{"compound": "AgCu₇", "space_group": "R3̄m, #166", "method": "PBEsol", "electronic DOS in a window of about ±0.2 eV centered on the Fermi energy [states/eV per atom]": 0.293}